Computed values

Task: estimate the BEEF-vdW result for a (110) surface slab of Ta5Nb4Pt (approx. thickness: 9 Å, orientation: {110} (parent cubic basis), substitution: V for outermost Nb).
Answer: calculated band gap 0.00 eV

Q: What does HSE06 give for the (100) surface of Ga4AlN3P2 [C2] (11.5 Å film)?
A: The calculated band gap is 1.14 eV.

Q: What does HSE06 give for a (001) surface slab of PdIn (thickness ~10 Å, Al replacing the outermost In atoms)?
A: The calculated band gap is 0.00 eV.

Q: What does r²SCAN give for BSi2P [I-42d]?
A: The calculated band gap is 0.55 eV.

Q: What does HSE06 give for Ge3Sn5 [I-42m]?
A: The calculated band gap is 0.00 eV.

Task: estimate the r²SCAN result for a (10-10) film of Ta2Nb (about 12 Å thick ({211} on the underlying cubic axes), with Zr for the outermost Ta).
Answer: calculated band gap 0.00 eV

Task: estimate the r2SCAN+SOC result for the (101) surface of HfNb2N [P4/nmm] (9.3 Å film).
Answer: calculated band gap 0.00 eV

Q: What does HSEsol+SOC give for RbLi2InCl6 [R-3]?
A: The calculated band gap is 5.32 eV.

Q: What does optB88-vdW give for half-Heusler TiIrAs [F-43m]?
A: The calculated band gap is 0.91 eV.

Task: estimate the r²SCAN result for the (010) surface plane of GeSi3C3Sn [Amm2] (slab thickness = 17.2 Å).
Answer: calculated band gap 0.00 eV

Q: What does r2SCAN+rVV10 give for a 2D slab of In2PbF4 [I4/mmm] (1L nanosheet)?
A: The calculated band gap is 2.94 eV.

Task: estimate the HSE06 result for the (100) surface plane of Ti4CrGa3 [I4/mmm] (slab thickness = 6.4 Å).
Answer: calculated band gap 0.00 eV

Task: estimate the r²SCAN result for the (11-20) surface plane of Zr3MoAl2N2 [P3m1] (slab thickness = 7.9 Å).
Answer: calculated band gap 0.00 eV

Task: estimate the r2SCAN+rVV10 result for Sc3Te2Se2 [C2/m].
Answer: calculated band gap 0.00 eV

Task: estimate the HSE06 result for the (110) surface plane of manganese aluminum [Pm-3m] (slab thickness = 18.5 Å).
Answer: calculated band gap 0.00 eV

Task: estimate the PBEsol result for Rh3Ga2S2 [R-3m].
Answer: calculated band gap 0.00 eV